Simulation summary

When the reaction [C4H9O3P]H* + MoO2Cl2 → [C4H9O3P]MoO2Cl* + HCl at a full inhibitor layer of butylphosphonic acid (bound by BuPO3H2 + OH* → PC4H10O3* + H2O; 3.4 per nm²), less one molecule per cell, on amorphous SiO2 with 4.1×10¹⁴ OH/cm² (supercell area 1.45 nm², p_gas = 10 Pa) is calculated with transition-state theory on ωB97M-V//r2SCAN+rVV10 (remark: not checked against measurements; a chelated product may be lower; one patch of a glass that a learned potential made; the slab has a lower form; with estimated vibrations), the log₁₀ of the net reaction rate per surface site (s⁻¹) at 250 °C, side reactions ignored is 4.2, the log₁₀ of the net reaction rate per surface site (s⁻¹) at 400 °C, side reactions ignored is 3.9 and the log₁₀ of the net reaction rate per surface site (s⁻¹) at 550 °C, side reactions ignored is 3.6.
When an O atom (bonded to 3 In and 1 Ga; 2.54 Å from the defect) at an O vacancy (charge 0; the missing O was bonded to 1 In, 1 Ga and 1 Zn; nearest metals Ga at 1.5 Å, Zn at 1.7 Å, In at 2.3 Å, Zn at 3.0 Å and Zn at 3.2 Å) in low-density a-InGaZnO4 model with ρ = 5.24 g·cm⁻³ is calculated with r2SCAN (remark: not checked against measurements; a learned potential made the glass; the structure isn't a minimum in HSE06; with the core hole its sign may differ), the ΔEB(O 1s, initial state) with respect to the pristine-film O average is 0.18 eV and the ΔEB(O 1s, initial state) with respect to the same site in the defect-free cell is 0.18 eV.
When the etch step *Hf + *NH2 + HF(g) → *Hf-F + NH3(g) (HF turning NH2 into NH3) on aminated m-HfO2(001) (3.8 bridging NH2/nm², 3.8 bridging OH/nm²) (1.06 nm² surface cell) is calculated with rev-vdW-DF2//r2SCAN+rVV10 (remark: not checked against measurements; a better way to the gas may need less; no saddle was found; the barrier from the intact adsorbed state is unknown; the surface is metastable, as it has a lower form), the Ea,overall (largest rise from any state to a later one, incl. desorption) is 1.07 eV.
We ran r2SCAN ΔSCF on r2SCAN+rVV10 geometries on an O atom (in C5MoO5; bonded to C, and to Si of the surface) of reacted Mo(CO)6 (split into C5MoO5 (on Si) and CO (on Si)) on bare Si(100), with buckled dimers (p(2×2)) (coverage 0.85 per nm²) (remark: not checked against measurements; other products may be lower) and found that its core-level O 1s binding-energy shift (relative to O bonded to C in gaseous hexacarbonylmolybdenum) is -1.14 eV, its initial-state part of the O 1s shift (relative to O bonded to C in gaseous hexacarbonylmolybdenum) is 0.76 eV and its final-state (screening) part of the O 1s shift (relative to O bonded to C in gaseous hexacarbonylmolybdenum) is -1.90 eV.